Computed values

HSE06 on r²SCAN geometries run on indium zinc oxide (amorphous, 1 In per 2 Zn), Zn atom (bonded to 4 O; 3.77 Å from the defect) at an O vacancy holding one H (charge -1; as H on metal; the missing O was bonded to 1 In and 2 Zn; nearest metals Zn at 1.8 Å, Zn at 2.0 Å, In at 2.2 Å, In at 3.2 Å and Zn at 3.3 Å) (remark: such values missed their lab check; a learned potential made the glass; it may ionize in a larger cell; metals trap two of the electrons, and in HSE06 such forms are almost never as stable as charge +1) finished: ⁶⁷Zn quadrupole coupling C_Q (eQV_zz/h) = 18.4 MHz
r2SCAN run on amorphous mixed oxide of indium, gallium and zinc in the atomic proportions 1:1:4, Zn atom (bonded to 4 O; 2.53 Å from the defect) at interstitial H (charge +1; as a hydroxyl; nearest metals In at 2.5 Å, Zn at 2.5 Å, Zn at 2.5 Å, Zn at 2.7 Å and In at 2.8 Å) (remark: such values missed their lab check; a learned potential made the glass; includes a lasting rearrangement of the glass) finished: ⁶⁷Zn quadrupole coupling C_Q (eQV_zz/h) = -25.5 MHz, asymmetry η_Q of the quadrupole coupling tensor = 0.35
LAK on r²SCAN geometries run on amorphous mixed oxide of indium, gallium and zinc in the atomic proportions 5:1:6, Zn atom (bonded to 3 O and 1 H; to 4 O without the defect; 1.68 Å from the defect) at an O vacancy holding two H (charge +2; as one H on metal and a hydroxyl; the missing O was bonded to 1 In, 1 Ga and 1 Zn; nearest metals Zn at 1.7 Å, Ga at 2.0 Å, In at 2.8 Å, Zn at 3.3 Å and Zn at 3.3 Å) (remark: such values missed their lab check; a learned potential made the glass) finished: ⁶⁷Zn quadrupole coupling C_Q (eQV_zz/h) = -18.7 MHz
LAK on r²SCAN geometries run on amorphous mixed oxide of indium, gallium and zinc in the atomic proportions 2:1:2, Zn atom (bonded to 4 O; 3.17 Å from the defect) at an O vacancy (charge +2; the missing O was bonded to 2 In and 2 Zn; nearest metals Zn at 1.8 Å, In at 2.3 Å, Zn at 2.9 Å, In at 2.9 Å and Zn at 3.2 Å) (remark: such values missed their lab check; a learned potential made the glass) finished: ⁶⁷Zn quadrupole coupling C_Q (eQV_zz/h) = 13.9 MHz
r2SCAN run on reduced-density amorphous InGaZnO₄ (ρ = 5.53 g cm⁻³), Zn atom (bonded to 4 O at 1.88 to 2.11 Å), non-defective cell, melt-quench realization 5 (remark: such values missed their lab check; a learned potential made the glass) finished: ⁶⁷Zn quadrupole coupling C_Q (eQV_zz/h) = -28.4 MHz, asymmetry η_Q of the quadrupole coupling tensor = 0.58
r²SCAN with semicore states run on amorphous mixed oxide of indium, gallium and zinc in the atomic proportions 1:1:2, Zn atom (bonded to 4 O at 1.83 to 2.21 Å), non-defective cell, melt-quench realization 1 (remark: such values missed their lab check; a learned potential made the glass) finished: ⁶⁷Zn quadrupole coupling C_Q (eQV_zz/h) = -35.9 MHz
LAK on r²SCAN geometries run on amorphous In-Zn oxide (In:Zn = 1:1), Zn atom (bonded to 4 O at 1.94 to 2.00 Å), defect-free, quenched sample 2 (remark: such values missed their lab check; a learned potential made the glass; the sign means little, as η is near 1) finished: ⁶⁷Zn quadrupole coupling C_Q (eQV_zz/h) = -16.3 MHz
LAK on r²SCAN geometries run on amorphous In-Ga-Zn oxide (In:Ga:Zn = 10:1:1), Zn atom (bonded to 4 O; 3.73 Å from the defect) at interstitial H (charge -1; as a hydroxyl; nearest metals In at 2.6 Å, In at 2.6 Å, In at 2.6 Å, In at 2.7 Å and In at 3.4 Å) (remark: such values missed their lab check; a learned potential made the glass; it may ionize in a larger cell; metals trap two of the electrons, and in HSE06 such forms are almost never as stable as charge +1; the sign means little, as η is near 1) finished: ⁶⁷Zn quadrupole coupling C_Q (eQV_zz/h) = 20.7 MHz
LAK on r²SCAN geometries run on amorphous In-Ga-Zn oxide (In:Ga:Zn = 1:3:6), Zn atom (bonded to 4 O; 3.87 Å from the defect) at interstitial H (charge -1; as H on metal; nearest metals Zn at 1.6 Å, Zn at 1.7 Å, Ga at 2.3 Å, Zn at 2.9 Å and Zn at 3.0 Å) (remark: such values missed their lab check; a learned potential made the glass; usually not the lowest form at this charge) finished: ⁶⁷Zn quadrupole coupling C_Q (eQV_zz/h) = 19.5 MHz
r2SCAN run on gallium zinc oxide (amorphous, 2 Ga per 1 Zn), Zn atom (bonded to 4 O; 3.80 Å from the defect) at an O vacancy (charge 0; the missing O was bonded to 1 Ga and 2 Zn; nearest metals Zn at 1.3 Å, Ga at 1.8 Å, Zn at 2.8 Å, Ga at 3.0 Å and Zn at 3.1 Å) (remark: such values missed their lab check; a learned potential made the glass; includes a lasting rearrangement of the glass) finished: ⁶⁷Zn quadrupole coupling C_Q (eQV_zz/h) = 16.6 MHz, asymmetry η_Q of the quadrupole coupling tensor = 0.61
LAK on r²SCAN geometries run on gallium zinc oxide (amorphous, 1 Ga per 1 Zn), Zn atom (bonded to 4 O; 2.64 Å from the defect) at interstitial H (charge +1; as a hydroxyl; nearest metals Ga at 2.2 Å, Zn at 2.4 Å, Zn at 2.5 Å, Zn at 2.6 Å and Ga at 2.7 Å) (remark: such values missed their lab check; a learned potential made the glass) finished: ⁶⁷Zn quadrupole coupling C_Q (eQV_zz/h) = -32.1 MHz
r2SCAN run on indium zinc oxide (amorphous, 1 In per 5 Zn), Zn atom (bonded to 5 O at 2.06 to 2.09 Å), non-defective cell, melt-quench realization 1 (remark: such values missed their lab check; a learned potential made the glass) finished: ⁶⁷Zn quadrupole coupling C_Q (eQV_zz/h) = 14.7 MHz, asymmetry η_Q of the quadrupole coupling tensor = 0.46
LAK on r²SCAN geometries run on amorphous mixed oxide of indium, gallium and zinc in the atomic proportions 3:1:2, Zn atom (bonded to 4 O; 3.32 Å from the defect) at interstitial H (charge +1; as a hydroxyl; nearest metals Zn at 2.5 Å, In at 2.7 Å, Ga at 2.8 Å, Ga at 3.0 Å and In at 3.1 Å) (remark: such values missed their lab check; a learned potential made the glass; the structure isn't a minimum in HSE06) finished: ⁶⁷Zn quadrupole coupling C_Q (eQV_zz/h) = 34.3 MHz
HSE06 on r²SCAN geometries run on indium zinc oxide (amorphous, 1 In per 3 Zn), Zn atom (bonded to 4 O and 1 H; to 5 O without the defect; 1.72 Å from the defect) at an O vacancy holding two H (charge 0; as two H on metals; the missing O was bonded to 2 In and 2 Zn; nearest metals Zn at 1.9 Å, Zn at 2.3 Å, In at 2.4 Å, In at 2.6 Å and Zn at 2.7 Å) (remark: such values missed their lab check; a learned potential made the glass; includes a lasting rearrangement of the glass) finished: ⁶⁷Zn quadrupole coupling C_Q (eQV_zz/h) = 13.8 MHz
HSE06 on r²SCAN geometries run on amorphous mixed oxide of indium, gallium and zinc in the atomic proportions 1:2:1, Zn atom (bonded to 4 O at 1.93 to 2.05 Å), non-defective cell, melt-quench realization 3 (remark: such values missed their lab check; a learned potential made the glass) finished: ⁶⁷Zn quadrupole coupling C_Q (eQV_zz/h) = 15.3 MHz
HSE06 on r²SCAN geometries run on amorphous mixed oxide of indium, gallium and zinc in the atomic proportions 4:2:3, Zn atom (bonded to 3 O and 1 H; to 4 O without the defect; 1.96 Å from the defect) at an O vacancy holding one H (charge +1; as H on metal; the missing O was bonded to 1 In, 1 Ga and 2 Zn; nearest metals Ga at 1.7 Å, Zn at 2.1 Å, In at 2.5 Å, Zn at 2.8 Å and Zn at 3.5 Å) (remark: such values missed their lab check; a learned potential made the glass) finished: ⁶⁷Zn quadrupole coupling C_Q (eQV_zz/h) = -43.5 MHz
r2SCAN run on amorphous mixed oxide of indium, gallium and zinc in the atomic proportions 2:1:1, Zn atom (bonded to 4 O; to 5 O without the defect; 3.50 Å from the defect) at an O vacancy holding one H (charge -1; as H on metal; the missing O was bonded to 2 In and 1 Ga; nearest metals In at 1.9 Å, Ga at 2.1 Å, In at 2.3 Å, Zn at 2.7 Å and Zn at 3.2 Å) (remark: such values missed their lab check; a learned potential made the glass; it may ionize in a larger cell; metals trap two of the electrons, and in HSE06 such forms are almost never as stable as charge +1) finished: ⁶⁷Zn quadrupole coupling C_Q (eQV_zz/h) = 37.9 MHz, asymmetry η_Q of the quadrupole coupling tensor = 0.39